Computed values

DFT-PBEsol predicts that Au4LuMg2YZn4 (P2/m, monoclinic) (1 + 1 superlattice) has a volume per atom of 18.2 Å3/atom.
r2SCAN+D3(BJ) predicts that Al2BrClSSe (Pm, monoclinic) (1 + 1 superlattice) has a strong-absorption onset (α = 10 μm⁻¹) of 4.953 eV, a reflectivity R(λ = 589 nm) of 12.80 %, a real refractive index (589 nm) of 2.114, an optical constant k at λ = 589 nm of 0.000, a real refractive index (193 nm) of 2.694 and an optical constant k at λ = 193 nm of 1.615.
DFT (r2SCAN) predicts that intermetallic CuAl5 (P4/mmm, tetragonal) has a volume per atom of 15.0 Å3/atom.
DFT (r2SCAN) gives intermetallic TaNi2Pd (Pmmn, orthorhombic) an a-axis lattice constant of 4.351 Å, a unit-cell parameter b of 5.307 Å, a cell length c of 4.559 Å, a volumetric mass density of 12.77 g cm⁻³, an average nearest-neighbor distance of 2.587 Å and a mean Ni–neighbor distance (12 nearest neighbors) of 2.645 Å.